The (001) facet of Mg2NF (space group #141) (5.0 Å film) was studied in GGA-PBEsol, where its absorptance of the freestanding film at 589 nm equals 0.605 % and its absorptance of the freestanding film at 193 nm equals 5.829 %.
Within r²SCAN+SOC, Cd at the Sn position in Sn2In3CoCa3 (space group #189) (1 in 6) is found to have a substitution energy E_sub of 0.43 eV.
Within r²SCAN+D4, ZnAl2SeTe3 (space group P1) is found to have a ΔHf of -0.65 eV per atom.
Within GGA-PBEsol, Sb substituting for Pt (site 2 of 3) in PtS (space group P42/m) (1 in 16) is found to have a substitution energy E_sub of 1.10 eV.
Mo3NbTa2 (space group #123) was studied in N12, where its DOS near EF (about ±0.4 eV) equals 0.764 states/eV per atom.
Y at the Sn position in SnTi2 (space group #194) (1 in 12) was studied in PET-OMAD-S (machine-learned potential), where its substitution energy E_sub equals 2.87 eV.
Within GGA-PBEsol, SnGe2Si3N8 (space group #9) is found to have a ΔHf of -0.59 eV per atom.
La3Ba3As2PSe3 (space group #8) was studied in HSE06 hybrid DFT, where its ΔHf equals -1.96 eV per atom.
The (10-11) facet of Mn6YGe6 (space group #191) (7.7 Å film) was studied in GGA-PBEsol, where its work function Φ equals 4.57 eV.
Ga6AlAs6Sb (space group R3m) was studied in rev-vdW-DF2, where its computed highest occupied to lowest unoccupied eigenvalue gap equals 0.000 eV.
Within SG4, Cd at the In position (12-fold site) in In4Co (space group #166) (1 in 28) is found to have a DOS near EF (about ±0.4 eV) of 0.462 states/eV per atom.
Within EAM (force field), Al2CuNi (space group #225) (remark: without LO-TO splitting) is found to have a highest-frequency Γ mode without LO–TO splitting of 257 cm^-1.